{"compound": "hexagonal InZr₄N₃", "space_group": "P6₃/mmc, No. 194", "system": "species: N2", "method": "r2SCAN meta-GGA", "mean reaction energy for full N₂ release [eV per molecule]": 7.69, "theoretical weight loss on complete N₂ release [%]": 8.1}